First-principles data

[GGA-PBEsol] V₃FeGaSe₈ in R3m, neutral selenium vacancy (Vac_Se) (next to 1 Fe, 1 Ga and 2 V), supercell size: 26 atoms, reference: pure elements: energy of formation = 2.3 eV
[r²SCAN] Na₃LiWO₅ in P1̄, neutral tungsten-on-sodium antisite (W_Na) (site 2 of 3), supercell size: 40 atoms, reference: pure elements: energy of formation = 5.1 eV